## KTl3O2F4 in P21/m
GGA-PBE results
formation enthalpy: -1.6 eV per atom

## HfO2: monoclinic HfO2 with 2 F and 1 Ti added, and 1 Hf and 1 O removed, structure abe538
r²SCAN results
E − E_initial: -0.31 eV

## CaNdNi2 in P3m1
a learned potential, on slabs that it relaxed and DFT didn't results
Wulff-averaged surface energy from slabs optimized by a machine learning interatomic potential without DFT relaxation: 0.77 J m-2
percentage area of the dominant form in the equilibrium habit, from slabs optimised with a machine-learned interatomic potential and not DFT: 53 %
equilibrium crystal shape (ECS) flatness (slabs relaxed by ML potential, not DFT): 2.4
equilibrium morphology elongation (slabs optimised with an ML potential, not with DFT): 1
Wulff particle sphericity Ψ (surface slabs relaxed by a machine-learning force field, not DFT): 0.81

## (001)-oriented HfMoS surface in #129
r2SCAN+rVV10 results
workfunction: 3.6 eV

## Pd2GaAl in R-3
r²SCAN results
V/N: 14 Å3/atom

## Al₂₄Ga₂₄N₄₈ doped with tin
HSE (32% exact exchange) results
ΔE vs. unstrained binaries: 11 meV per cation

## La electrode separated from the Si(110) substrate by 3 MgS planes
r2SCAN results
electron injection barrier: 0.645 eV

## Li₂ZrTeO₆ in #146
r²SCAN results
formation enthalpy: -2.3 eV per atom